DFT-r2SCAN predicts that V₂Ru₃Ga [P4/mmm] has a formation energy of -0.43 eV atom⁻¹.